Cl/Pd(110) with 4.7 Cl atoms nm⁻² adsorbed on the originally clean surface (0.86 nm^2 surface supercell) was studied in r²SCAN+rVV10 (remark: from a provisional projection; its electronic state is in doubt; r2SCAN+rVV10's magnetism here may be an artefact), where its mean Cl-Pd ICOHP (added Cl bonded to 2 Pd) equals -1.93 eV and its mean Cl-Pd bond order ICOBI (added Cl bonded to 2 Pd) equals 0.29.